{"compound": "initially bare Si(100), with buckled dimers (p(2×2)), then modified (added HF: 0.8 per nm²)", "system": "recoil ejection of H from the surface, kick along the outward normal to the H atom, which has 1 H-Si bond to the surface and lies 0.07 Å below the highest atom, 1.18 nm² cell at 0 K, one trajectory after a recoil of 3.666 eV", "method": "r2SCAN molecular dynamics", "F_restoring on H at t = 2.15 fs [eV/Å]": 2.91, "F_restoring on H at t = 4.98 fs [eV/Å]": 2.37, "F_restoring on H at t = 9.26 fs [eV/Å]": 0.78, "F_restoring on H at t = 15.41 fs [eV/Å]": 0.32}